First-principles data

crystal	space group	theory	remark	result
triclinic HgZn3BeSe5 (130)	P1, triclinic	r2SCAN+rVV10	-	surface formation energy 0.51 J/m^2
orthorhombic La3Ru8B6	Fmmm, orthorhombic	DFT-r2SCAN	-	K0 198 GPa
tetragonal Dy2Au2In	P4/mbm, tetragonal	DFT-r2SCAN	4f moments left out	net spin moment 0.00 μB/atom
tetragonal LiInP2	P-42_1m, tetragonal	r2SCAN+rVV10	-	V/N 22.5 Å³ per atom
trigonal K2SnNb3O9	P3m1, trigonal	G0W0@r2SCAN	-	G0W0 band narrowing at the Fermi level (r2SCAN starting point) 5 %; occupied quasiparticle bandwidth from one-shot GW on r2SCAN 0.43 eV; G0W0 quasiparticle weight at the Fermi level (r2SCAN starting point) 0.62
monoclinic Zr9S2	P2_1/c, monoclinic	DFT-r2SCAN	-	K0 112 GPa
orthorhombic GeS2	Pmc2_1, orthorhombic	DD-r2SCANH with spin-orbit coupling	-	difference between the lowest direct and fundamental band gaps (E_dir − Eg) in DD-r2SCANH 0.00 eV
CdZnSn2Sb4	I-4	Boltzmann equation in r2SCAN+rVV10	without scattering by electrons	κ_lat anisotropy (most conductive over least conductive direction) at room temperature in r2SCAN with a dispersion correction 1; vdW-corrected r2SCAN phonon thermal conductivity κph in the direction of poorest heat conduction at room temperature 7.00 W m-1 K-1; direction-averaged lattice contribution to the thermal conductivity at room temperature from Boltzmann transport theory at the r2SCAN level 7.20 W m-1 K-1